ωB97M-V//ωB97X-D3(BJ) run on gaseous MoCl(PMe3), name: chloro(trimethylphosphine)molybdenum (remark: not checked against measurements) finished: vertical ionization potential = 7.09 eV, first adiabatic ionization energy = 6.41 eV, E(neutral) − E(anion) with both at the neutral equilibrium geometry = 0.42 eV, EA (adiabatic) = 0.48 eV, negative-ion vertical detachment energy = 0.53 eV
r2SCAN+rVV10 run on amorphous silicon oxyfluoride (SiOF) whose F atomic fraction is 7% (represented by Si₃₆F₈O₆₈), one He atom, closest guest–host pair He···O at 2.37 Å, in one cell's bottleneck, bounded by a ring of 7 Si plus 7 O and centred 2.1 Å from the nearest atom of the glass without the guest (remark: the glass is a bond-switching model) finished: hopping distance for the barrier crossing = 5.4 Å, largest net host-atom displacement for the hop across the barrier = 0.1 Å, activation energy for that single hop out of the shallower well (coarser computational settings) = 0.15 eV, energy barrier for that single jump from its lower-energy side at coarser settings = 0.22 eV
DFT-r2SCAN run on indium gallium oxide (amorphous, 2 In per 1 Ga), O atom (bonded to 1 In and 2 Ga; 2.60 Å from the defect) at interstitial H (charge -1; as H on metal; nearest metals In at 1.9 Å, In at 1.9 Å, Ga at 2.5 Å, Ga at 2.6 Å and In at 3.2 Å) (remark: not checked against measurements; a learned potential made the glass; usually not the lowest form at this charge; includes a lasting rearrangement of the glass; without the cell's charged background, about 0.2 eV higher per unit of positive charge; with the core hole its sign may differ) finished: initial-state O 1s core-level binding energy shift relative to the O average in the defect-free film = 0.18 eV, initial-state O 1s core-level shift (CLS) from the same atom's binding energy in the pristine structure = -0.03 eV
DLPNO-CCSD(T)/CBS//B3LYP-D4 plus ωB97M-V/SMD solvation run on the aqueous cleavage of the Si-Si bond of Si(SiH3)(OH)2-SiH3 (a cluster model of silicon) by HF with HCl, 3 further explicit waters, etchant at 1 mol/L, its parts already together, associative path (remark: this method missed its lab check) finished: complexation free energy at 25 °C (reactant complex minus separated reactants) = 18.8 kJ mol⁻¹, ΔG_TS1 referenced to the separate reactants (Si–F bond making and H transfer, T = 25 °C) = 72.2 kJ mol⁻¹, free energy of the adduct intermediate relative to the isolated reactants at 25 °C = 63.3 kJ mol⁻¹, ΔG(TS2) vs. separated reactants (Si–Si cleavage, 2 H transfers, 25 °C) = 90.1 kJ mol⁻¹, G(product complex) − G(separated reactants) at 25 °C = -113.3 kJ mol⁻¹
ωB97M-V//r2SCAN+rVV10 run on hydroxylated rutile SnO2(110), with 4.7 terminal OH and 4.7 bridging OH per nm², inhibitor layer of (dimethylamino)trimethylsilane (bound by SiMe3(NMe2) + H* → SiC3H9* + C2H7N), 1.29 nm² periodic slab model (remark: r2SCAN+rVV10 missed its lab check on layers' densities and losses; this layer may not form) finished: reaction energy per molecule for raising the grafting density from 0 to 0.8 nm⁻² = -0.83 eV, reaction energy per molecule for raising the grafting density from 0.8 to 1.6 nm⁻² = -0.89 eV, reaction energy per molecule for raising the grafting density from 1.6 to 2.3 nm⁻² = -0.97 eV, reaction energy per molecule for raising the grafting density from 2.3 to 3.1 nm⁻² = 0.20 eV
r2SCAN+SOC + Boltzmann transport run on Nb (space group Im-3m) (remark: the phonons aren't converged; the mean free path is too short for Boltzmann transport to be reliable) finished: phonon-limited electron mean free path at 295 K, calculated as ρλ divided by the phonon-limited resistivity = 2.03 nm, current-weighted average mean free path of electrons at 295 K = 2.38 nm
ωB97M-V//ωB97X-D3(BJ) run on gas-phase dissociation ZnEt(OSiH3)⁻ → Zn(OSiH3)⁻ + C2H5 (remark: not checked against measurements) finished: dissociation energy at 0 K = 1.02 eV
HSE06 on r2SCAN geometries run on melt-quenched amorphous InGaZnO₄ (quench rate 3 K/ps), O atom (bonded to 2 In and 3 Zn; to 2 In and 2 Zn without the defect; 3.58 Å from the defect) at interstitial H (charge -1; as a hydroxyl; nearest metals Ga at 2.4 Å, Ga at 2.4 Å, Zn at 2.5 Å, In at 3.1 Å and In at 3.2 Å) (remark: such values missed their lab check; a learned potential made the glass; metals trap two of the electrons, and in HSE06 such forms are almost never as stable as charge +1; includes a lasting rearrangement of the glass; the sign means little, as η is near 1) finished: nuclear quadrupole coupling constant C_Q of ¹⁷O = 2.05 MHz
r2SCAN ΔSCF on r2SCAN+rVV10 geometries run on amorphous Al2O3 with 7.2 OH per nm², surface Al atom (bonded to 4 O; 3.1 Å below the adsorbate-free surface's top heavy atom) beside reacted Mo(NMe2)4 (turned into C8H25MoN4 (with H from the slab, on O)), coverage 0.90 per nm² (remark: its lab check passed, but had no case like this; one small patch, and a learned potential made the glass; the surface is metastable, as it has a lower form; other products may be lower) finished: Al 2p3/2 binding energy shift relative to the substrate peak = 0.25 eV, Al 2p3/2 XPS shift due to initial-state effects, measured from the substrate's own peak = 0.16 eV, Al 2p3/2 final-state shift vs. the substrate line = 0.09 eV
transition-state theory on r2SCAN+rVV10 run on bare W(110) surface, (cyclopentadienyl)tris(dimethylamido)hafnium adsorbed on a full inhibitor layer of 1,2,4-triazole (bound by triazole → C2H3N3*; 2.7 per nm²), lateral cell area 1.48 nm², under 10 Pa of gas (remark: not checked against measurements; with estimated vibrations) finished: log10 of the equilibrium fractional coverage by the intact molecule at 250 °C, ignoring reactions = -4.5
ωB97X-D3(BJ) run on gaseous Co(O2CH)⁻, quartet, rearranged, anion of: (formato)cobalt finished: Hirshfeld charge on Co = -0.38 e, unpaired spin population on cobalt from Hirshfeld analysis = 2.93
B3LYP-D4/C-PCM run on first intermediate in the aqueous cleavage of the Si-C bond of SiF-CH2 at a corner of the cage Si4(CH2)6, whose other corners bear H (a cluster model of SiC) by water, 3 further explicit waters, in pure water, associative path; at this point: adduct finished: r(Si–C_leaving) = 1.954 Å, Si–O distance to the incoming group = 1.822 Å, bond angle between the newly attached and departing groups = 88 °